Computed values

We ran vdW-DF2 on tetragonal PtCuAl2 in I4/mmm and found that its lowest optical-branch frequency at the BZ center (negative for an imaginary mode) is 63.81 1/cm.